First-principles data

rev-vdW-DF2 predicts that Al(CH3)2F* → Al(CH3)2* + F* on Al/Ru-terminated RuAl(110) has a breaking Al-F bond distance at the TS of 2.27 Å, a magnitude of the imaginary frequency at the transition state in the rigid-slab approximation of 98 1/cm, a q_ads(TS), net Bader charge of -0.06 e and a zero-point energy correction to the forward activation energy of -0.03 eV. HSE06 on r2SCAN+rVV10 geometries predicts that (Mg, Si)-codoped w-Al0.67Sc0.33N with Mg on 2.08% and Si on 2.08% of cation sites (stress-free, one quasi-random Al30Sc16SiMgN48 cell, lowest unconstrained path found for polarization reversal in 48 formula units) has a computed E_gap (at the transition state) of 3.85 eV. HSE gives an N vacancy close to the SiO2/GaN interface for the two polar orientations of GaN (0.7 Å into the GaN from interface 2, the N face, (000-1), of GaN against SiO2, at a site bonded to 3 Ga + 1 Si) (remark: one site in one model; a metastable level; the defect moves or rebonds away from this site; this method missed its lab check) a Fermi level position above the GaN VBM where the stable charge state changes between +2 and +1 of 0.30 eV, a thermodynamic transition level (+2/+1), energy below the conduction band edge of GaN of 2.91 eV, a +2/+1 CTL referenced to the VBM of amorphous SiO2 of 1.36 eV and an E_CBM(a-SiO2) − ε(+2/+1) of 6.11 eV. rev-vdW-DF2 predicts that an ordered monolayer of the carboxylic acid C12H25NO2 (R-COOH → RCOO* + H*, R = 11-aminoundecyl, H* on a surface anion) on uncoated wurtzite-phase ZnO (10-10) (4.47 molecules per nm², 3 per cell) (remark: this kind of calculation missed its lab check; such tilts were far too large) has a mean chain tilt from the substrate normal of 37 degrees. RPBE//rev-vdW-DF2 gives the reaction Ni(tmeda)Cl2* + Al* → Ni(tmeda)Cl* + AlCl* on Ni(111) (tmeda: tetramethylethylenediamine) (remark: no saddle was found on the path; further bonds break past the saddle) a barrier along the proposed path, relative to the separately adsorbed reactants of 0.10 eV. HSE06+D3(BJ) gives an O vacancy near the interface of amorphous HfO2 on monolayer WS2 (6.1 Å into the amorphous HfO2 from interface 2, at a site bonded to 3 Hf) (remark: one site in one model; one charge is only metastable; a nearby site is lower; a lower state of another sort isn't counted; not converged with the cell's size; a lower structure may be missing; this method missed its lab check) a +2/0 CTL referenced to the VBM of amorphous HfO2 of 4.22 eV and an E_CBM(a-HfO2) − ε(+2/0) of 1.33 eV. B3LYP-D4/C-PCM with 12 explicit outer waters predicts that [Mg(HSO4)(H2O)5]+ (solvent: water) (octahedral, singlet, ligand bound by 1 sulfuryl O, protonated at sulfuryl O; ligand, in any protonation state: sulfate) has a mean Mg–O distance to the ligand's sulphuryl O of 2.108 Å, an average magnesium–water bond length of 2.097 Å, a number of H-bonds donated by the solute to the outer waters of 9 and a hydrogen-bond number NHB (donor: outer waters, acceptor: solute) of 4. B3LYP-D4/C-PCM gives the aqueous cleavage of the Sc-N bond of ScCl2(H2O)-NHSc(OH)2(H2O) (a cluster model of ScN) by H2O2 (keeping its O-O bond) (3 further explicit waters, etchant at 1 mol/L, a path on which the metal first binds the new group) (remark: this method missed its lab check; rough, as its top isn't a saddle; the metal has fewer neighbors than in many solids, so may react far more easily than its film; the metal may hold too few waters; ωB97M-V's barriers on metals are below measured ones; forms with a further bridge, which can be much lower, were left out) a Gibbs free energy increase at 25 °C between the two points that define the ωB97M-V barrier of 41.5 kJ mol⁻¹. HSE06 (partly with r2SCAN force constants) + T-matrix and Boltzmann transport gives the point defect Pt_i in β-SiC (charge +2, no free-carrier scattering) (remark: the same calculation in r2SCAN missed its lab check on dopants that give free carriers; the defect's scattering is probably a little low; may not be converged in the phonon mesh; from a small supercell, whose images affect the defect strongly) a phonon thermal conductivity at room temperature and a defect density of 1 × 10¹⁷ cm⁻³ of 535 W/(m K), a κL at room temperature with 1 × 10¹⁸ defects/cm³ of 497 W/(m K), a κ_lat(300 K) at a defect concentration of 1×10¹⁹ cm⁻³ of 351 W/(m K) and a phononic thermal conductivity at room temperature with 1 × 10²⁰ defects per cubic centimeter of 130 W/(m K). r²SCAN gives Bi on Si's site next to C on Si's site in diamond cubic Si [Fd-3m] (net spin 1 μB at charge 0 and 0 μB at charge -1) (remark: such energies were too low in their lab check) an E_opt (vertical), electron photoionization to the conduction band from charge -1 of 0.15 eV and a vertical PL energy, valence band hole captured by the defect at q = -1 of 0.62 eV. r²SCAN predicts that an O atom (bonded to 2 Ga and 1 Zn; 3.21 Å from the defect) (the lower in coupling of 2 such) at an O vacancy holding one H (charge -1; as H on metal; the missing O was bonded to 3 Ga; nearest metals Ga at 1.6 Å, Ga at 1.7 Å, Ga at 2.1 Å, Ga at 3.2 Å and Ga at 3.6 Å) in amorphous Ga-Zn-O with Ga:Zn = 5:1 (remark: such values missed their lab check; a learned potential made the glass; metals trap two of the electrons) has a nuclear quadrupole coupling constant C_Q of ¹⁷O of 5.31 MHz and a quadrupolar asymmetry of 0.54. r²SCAN gives an ordered alloy with Sn on 1 of 16 Ge sites in Ge [Fd-3m] (neutral Ge15Sn cell of symmetry F-43m, in shear on (111) along [11-2], other stresses relaxed) a bond distance r_Ge–Sn (bond with the largest elongation, shear strain 17.5%) of 2.616 Å, a bond distance r_Ge–Sn (bond with the largest elongation, shear strain 21%) of 2.627 Å, a bond distance r_Ge–Sn (bond with the largest elongation, shear strain 24.5%) of 2.640 Å, a bond distance r_Ge–Sn (bond with the largest elongation, shear strain 28%) of 2.654 Å, a bond distance r_Ge–Sn (bond with the largest elongation, shear strain 31.5%) of 2.673 Å and a bond distance r_Ge–Sn (bond with the largest elongation, shear strain 35%) of 2.683 Å. HSE06 ΔSCF on r2SCAN geometries gives a vanadium substitutional on hafnium in tetragonal HfSiO4 [I4_1/amd] (charge +1, atom: O with 1 Si at 1.66 Å, 1 V at 1.96 Å and 1 Hf at 2.37 Å, 2.0 Å from the defect) (remark: such values missed their lab check) an O 1s BE shift vs. pristine crystal of 0.36 eV. rev-vdW-DF2 gives the band of the C-H stretch of CH bonded to two C and Ir (the lower in wavenumber of 2 such; one mode per cell) at the reacting site after the step RuCp2 → Ru(C5H5)* + C5H5* on Ir(111) (clean) (1.0 nm² cell) (remark: such values missed their lab check in r2SCAN+rVV10; the product may have lower forms) a harmonic vibrational wavenumber ν̃ of 3014 1/cm. GGA-PBEsol gives S randomly substituted for Rh in cubic Rh [Fm-3m] (12.0 per 100 lattice sites) (remark: many defects may have changed form on relaxing; not fully relaxed) a typical nearest-neighbour S–S separation of 3.23 Å, a typical nearest-neighbor distance from S to Rh of 2.29 Å and a typical nearest-neighbour Rh–Rh separation of 2.63 Å. r²SCAN predicts that V_WV_Si in tetragonal WSi2 [I4/mmm] (remark: not checked against measurements; a lower path may exist; uses lower magnetic states in which it wasn't relaxed) has a migration volume in the basal plane of 0.3 Å³, a ν* (Vineyard), ⊥ c of 960 THz and a modulus of the saddle-point imaginary phonon frequency for migration perpendicular to the c axis of 3.8 THz. HSE predicts that the point defect Co_Ga in alpha-Ga2O3 [R-3c] (remark: less sure for a partly filled d or f shell; the host's gap may be too narrow; this method missed its lab check) has a (+1/0) CTL above the VBM of 1.16 eV, a (+1/0) CTL below the CBM of 3.47 eV, a (0/−1) CTL above the VBM of 2.55 eV and a (0/−1) CTL below the CBM of 2.08 eV. rev-vdW-DF2 gives adsorbed SiHCl2 on CoSi(100) (mixed Co/Si termination, 13.7 Si/nm² preadsorbed) (1.17 nm² cell) a minimum Si(ads)-Si(surf) bond distance of 2.34 Å, an internal Cl-Si bond length of the adsorbate of 2.07 Å and an internal Si-H bond length of the adsorbate of 1.49 Å. HSE gives the point defect Pd_Al in AlN (charge +2, spin 1/2, about Cs symmetry, nucleus: N with 3 Al at 1.90 to 1.95 Å and 1 Pd at 1.98 Å, 1.98 Å from the atom with the most spin, mean of 2 alike) a nitrogen-14 hyperfine interaction tensor eigenvalue closest to zero of -0.39 MHz, a ¹⁴N principal hyperfine coupling constant (middle by magnitude) of -2.89 MHz, a largest-magnitude principal component of the nitrogen-14 hyperfine interaction of 40.5 MHz and a core contribution to A_iso(¹⁴N) of -13.0 MHz. transition-state theory on PBEsol with r2SCAN+rVV10's prefactor gives a lone Pb ad-atom on W(100) (remark: the same calculation in r2SCAN+rVV10 missed its lab check on barriers) a surface-diffusion hop rate per path, lowest-barrier direction, 25 °C of 0.0077 s⁻¹, a surface-diffusion hop rate per path, lowest-barrier direction, 100 °C of 6.7 s⁻¹, a surface-diffusion hop rate per path, lowest-barrier direction, 250 °C of 15000 s⁻¹ and a surface-diffusion hop rate per path, lowest-barrier direction, 400 °C of 1.1e+06 s⁻¹. binary-encounter-Bethe (BEB) theory on G0W0 levels//ωB97X-D3(BJ) predicts that gaseous FeS (name: iron monosulfide) (remark: not checked against measurements) has a total cross section for ionization by electron impact at 10 eV of 0.662 Å², a total cross section for ionization by electron impact at 12 eV of 1.74 Å², a total cross section for ionization by electron impact at 15 eV of 3.25 Å², a total cross section for ionization by electron impact at 20 eV of 5.14 Å², a total cross section for ionization by electron impact at 30 eV of 7.43 Å² and a total cross section for ionization by electron impact at 50 eV of 8.92 Å². r2SCAN on HSE06 geometries gives Ag on Hf's site in HfZrO4 [Pc] (polar orthorhombic phase, Hf and Zr in alternate (001) planes, charge +1, spin 1, about C1 symmetry, nucleus: O with 1 Ag at 2.06 Å, 1 Hf at 2.20 Å and 2 Zr at 2.20 to 2.34 Å, 2.52 Å from the atom with the most spin) (remark: a lower, rearranged state exists; in a test radical the isotropic part was over 25% off the all-electron value) an isotropic ¹⁷O hyperfine constant A_iso of -12.2 MHz and an electron–nuclear dipolar coupling constant T for ¹⁷O (A∥ = A_iso + 2T) of -5.66 MHz. r2SCAN+rVV10 predicts that the band of the Mo-O stretch of O bonded to Mo and Zr (the higher in wavenumber of 2 such; one mode per cell) at the reacting site after the step MoO2Cl2 → MoO2Cl* + Cl* on bare monoclinic ZrO2(-111) (1.3 nm² cell) (remark: such values missed their lab check in r2SCAN+rVV10; the product may have lower forms) has a harmonic vibrational wavenumber ν̃ of 926 1/cm. HSE predicts that the point defect Bi_Zn in ZnTe (in its lowest form at each charge) (remark: not checked against measurements) has a (+1/0) charge transition level above the VBM at -1.5% hydrostatic volume change of 1.546 eV, a (+1/0) charge transition level above the VBM at +1.5% hydrostatic volume change of 1.583 eV, a (+1/0) transition level above the valence band maximum under -2% biaxial (001) in-plane strain, for the lowest-energy orientation of 1.472 eV, a (+1/0) transition level above the valence band maximum under +2% biaxial (001) in-plane strain, for the lowest-energy orientation of 1.480 eV, a (+1/0) charge transition level above the VBM at -1% strain under uniaxial stress along [110], most favorable defect orientation of 1.503 eV and a (+1/0) charge transition level above the VBM at +1% strain under uniaxial stress along [110], most favorable defect orientation of 1.539 eV. r2SCAN+rVV10 predicts that a shorted capacitor of wurtzite Zn0.67Mg0.33O (0001) between Rh-ended RhAl(001) electrodes (8 cation planes thick, ordered alloy with zigzag chains of the rarer cation, CsCl-type RhAl strained to fit the film, abrupt single-domain model, planes counted from the interface that the polarization points away from) (remark: not checked against measurements; the electrode is strained by up to 5.8%) has a local cation–anion polar displacement normal to the interface at cation plane 7 of 0.61 Å and a local cation–anion polar displacement normal to the interface at cation plane 8 of 0.68 Å. HSE06 on r2SCAN+rVV10 geometries gives P42/nmc tetragonal ZrO2, In on 6.25% of cation sites, compensating O vacancies on 1.56% of O sites (clamped to the polar phase's (111) plane at 0% biaxial strain, in its own lowest orientation, one quasi-random Zr30In2O63 cell) (remark: the same calculation in r2SCAN+rVV10 missed its lab check) an energy difference from the polar Pca2_1 film, E − E_film(Pca2_1) of 20.4 meV per formula unit. binary-encounter-Bethe (BEB) theory on G0W0 levels//ωB97X-D3(BJ) gives gaseous HfCl2(OtBu) (name: (tert-butoxo)dichlorohafnium) (remark: not checked against measurements) a total cross section for ionization by electron impact at 50 eV of 23.2 Å², a total cross section for ionization by electron impact at 70 eV of 24.4 Å², a total cross section for ionization by electron impact at 100 eV of 23.6 Å², a total cross section for ionization by electron impact at 200 eV of 18.6 Å², a total cross section for ionization by electron impact at 500 eV of 10.8 Å² and a total cross section for ionization by electron impact at 1000 eV of 6.55 Å². RPBE//rev-vdW-DF2 gives AlI2 on the Al-terminated (10-11) surface of Ni2Al3 (remark: the same calculation in rev-vdW-DF2 missed its lab check; some starts fell apart, so it may be short-lived) a ΔEf (vs. Al(s), HI(g), H2(g)) of -2.97 eV. r2SCAN + T-matrix and Boltzmann transport predicts that the point defect Zn_In in bixbyite In2O3 (C2-symmetric In site, charge +3, 2 unpaired electrons, no free-carrier scattering, 1e20 defects/cm³) (remark: this method missed its lab check on dopants that give free carriers; the defect's scattering is probably a little low; leaves out scattering by the defect's spin or reorientation; rough, as an atom is too loosely held to be harmonic; sensitive to a small gap between the defect's levels) has a lattice thermal conductivity at room temperature with defect scattering from force-constant changes only of 7.99 W/(m K). r2SCAN with HSE06 band edges predicts that the point defect B_i in corundum (Al2O3) (remark: a lower state may be missing) has a reorganisation energy λ for hole capture by a centre of charge +1 of 1.98 eV, a mean phonon energy of the q → q + 1 hole-capture transition with q = +1 of 99 meV, a lower-bound estimate of the Huang–Rhys parameter S for hole trapping in charge state +1 of 19.9 and a ΔEb (classical, nonradiative hole capture, q = +1) of 1.03 eV. r2SCAN ΔSCF on r2SCAN+rVV10 geometries gives a Zn atom (in CH3Zn; bonded to C, and to 3 Mo of the surface) of reacted ZnMe2 (split into CH3Zn (on Mo) and CH3 (on Mo)) on Mo(110) (clean surface) (coverage 0.89 per nm²) (remark: not checked against measurements; other products may be lower) a core-level Zn 2p3/2 binding-energy shift (relative to Zn bonded to 2 C in gaseous ZnMe2, after adding the adsorbate-free surface's work function) of -3.15 eV, an initial-state part of the Zn 2p3/2 shift (relative to Zn bonded to 2 C in gaseous ZnMe2, after adding the adsorbate-free surface's work function) of 0.43 eV and a final-state (screening) part of the Zn 2p3/2 shift (relative to Zn bonded to 2 C in gaseous ZnMe2, after adding the adsorbate-free surface's work function) of -3.58 eV. HSE gives S on O's site next to a vacancy of O in monoclinic HfO2 [P21/c] (charge -1, spin 1/2, on the O site with 3 Hf at a mean 2.08 Å and the O site with 3 Hf at a mean 2.08 Å, about C1 symmetry, nucleus: Hf with 7 O at 2.07 to 2.26 Å, 3.09 Å from the atom with the most spin) (remark: hardly checked against measurements for such a metal; this charge is never the stable one; the orbital term is left out, and may be large; the isotropic part lacks core polarization) an isotropic hyperfine coupling constant of ¹⁷⁷Hf of -16.5 MHz and an axial part (A∥ − A_iso)/2 of the ¹⁷⁷Hf hyperfine tensor of 6.49 MHz.